DFT results

monoclinic In4N2PSb (Pm, #6) by SCAN (remark: doubtful: it includes the strain energy of another functional's geometry) => mixing enthalpy with respect to Pmm2 In4N3Sb and Pmm2 In4P3Sb 31.36 meV/atom